First-principles data

According to r2SCAN with half a core hole, an O atom (neighbours Zn at 1.98 Å (which has 4 O), Zn at 2.11 Å (3 O), In at 2.13 Å (6 O), In at 2.16 Å (5 O); 2.82 Å from the defect) at an O vacancy (charge 0; the missing O was bonded to 2 In and 1 Zn; nearest metals Zn at 1.7 Å, In at 1.8 Å, In at 2.3 Å, Ga at 3.2 Å and Ga at 3.2 Å) in amorphous InGaZnO4 (cooled at 270 K/ps) (1 eV broadening, energy scale calibrated to ZnO's measured peak) (remark: such values missed their lab check; a learned potential made the glass) has a leading-edge position of the O K-edge XAS at σ_abs = 0.25 Mb of 531.31 eV, an E_centroid (O K-edge XAS, 528–548 eV) of 538.38 eV, an O K-edge XAS peak position (1st of 2 peaks) of 533.8 eV and an O K-edge XAS peak position (peak 2 of 2) of 538.4 eV.